DFT results

When ordered Mg0.5Cd0.5In2Te4 in F-43m, No. 216 is calculated with PET-OMAD-S (machine-learned potential), the lowest q = 0 optical phonon frequency ν_opt (minus sign if imaginary) is 25.86 1/cm.

When half-Heusler IrMnSb in F-43m (+2.4% uniaxial strain along [001], other dimensions held) is calculated with GGA-PBEsol, the average nearest-neighbor distance ⟨d_NN⟩ is 2.632 Å, the distance from antimony to the closest atom in its first coordination shell is 2.632 Å and the longest Sb bond length in the first coordination shell is 2.632 Å.

We ran DFT-LDA on lithium tin molybdenum oxide (Li2SnMoO6) in R-3, No. 148 and found that its static dielectric constant κ is 27.9.

We ran GGA-PBEsol on Cs2ZrBr3I3 in R3m, No. 160 and found that its mean atomic volume is 39.3 Å^3/atom.

When Sn3PtTe8 in C2/m is calculated with r²SCAN+rVV10, the density of states N(E) averaged over approximately E_F ± 0.4 eV is 0.451 states/eV per atom.

When strontium aluminum tin oxide (SrAl2SnO6) in Imm2, No. 44 is calculated with HSEsol, the calculated direct gap E_g,dir is 2.708 eV.

We ran HSE06@PBE on indium gallium nitride (InGa5N6) in P31m, No. 157 (+2% (10-10) biaxial strain) and found that its calculated direct gap E_g,dir is 2.253 eV.

We ran LAK on intermetallic TaWMoRu in F-43m, No. 216 (+3% biaxial strain in (001), no Poisson relaxation) and found that its density of states N(E) averaged over approximately E_F ± 0.2 eV is 0.675 states/eV per atom and its Fermi-surface average of v_F is 3.951 10⁵ m/s.